Computed values

Formula & Method & Remark & Result \\
\hline
amorphous Ge18Te82 & r²SCAN with HSE06's shift & a learned potential made the glass; this method failed a lab check: Tauc gap, between like materials & calculated Tauc gap 0.605 eV \\
melt-quenched amorphous Si0.87Mg0.13OxNy (N/(N+O) = 0.8) & r²SCAN with HSE06's shift & a learned potential made the glass & calculated Tauc gap 4.868 eV; refractive index n at λ = 633 nm 1.918 \\
melt-quenched amorphous Si0.69Y0.31O1.845 & r²SCAN with HSE06's shift & a learned potential made the glass & calculated Tauc gap 6.625 eV; refractive index n at λ = 633 nm 1.645 \\
melt-quenched amorphous Si0.93Zr0.07O2 & r²SCAN with HSE06's shift & a learned potential made the glass & calculated Tauc gap 5.841 eV; refractive index n at λ = 633 nm 1.502 \\